Calculations on the reaction C3H8ClSi* + H2O → SiMe3Cl + OH* at a full inhibitor layer of chlorotrimethylsilane (bound by SiMe3Cl → SiC3H8Cl* + ½ H2; 2.5 per nm²) on bare ruthenium(0001) (surface cell area 1.57 nm², p = 10 Pa) with transition-state theory on rev-vdW-DF2//r2SCAN+rVV10 (remark: r2SCAN+rVV10 missed its lab check on layers' densities and losses; other bonds change too; some of the layer's molecules broke further as it was packed) yield a kB T² d ln k_des/dT for the gaseous product at 250 °C of 0.58 eV and a lg(k_des/s⁻¹) for gaseous product desorption, T = 250 °C of 10.6.
With rev-vdW-DF2//r2SCAN+rVV10, we obtain for the reaction O-H* + MoO2Cl2 → O-MoO2Cl* + HCl at a full inhibitor layer of acetylacetone (enol) (bound by Hacac + OH* → C5H7O2* + H2O; 2.8 per nm²), less one molecule per cell, on wurtzite CoO(0001) with 5.7 bridging OH per nm² (a model of cobalt's native oxide) (1.40 nm² cell) (remark: not checked against measurements; from a constrained structure, not a true saddle; other bonds change too; the true top may be higher; this method nearly closes the oxide's gap) a saddle-point energy relative to the isolated reactants of -1.85 eV and a ΔE‡ shift of the TS level by the inhibitor (inhibited − uninhibited, best site on each) of -0.58 eV.